First-principles data

[r²SCAN+SOC] Y2SnC [P63/mmc, No. 194]: formation enthalpy = -0.72 eV/atom
[GAM] Lu4FeZn3 [P4/mmm]: formation enthalpy = -0.05 eV/atom
[HSE] SbGa3S4Te2 [Cm, No. 8]: formation enthalpy = -0.45 eV/atom
[LDA] TiIrCuAl5 [P3m1, No. 156] (remark: doubtful: it includes the strain energy of another functional's geometry): formation enthalpy = -0.44 eV/atom